Simulation summary

CsH$_2$SbO$_4$ in P2$_1$, (001) biaxial strain, ε = -2.25% by DFT-PBE => mean electron mass 0.63 m_e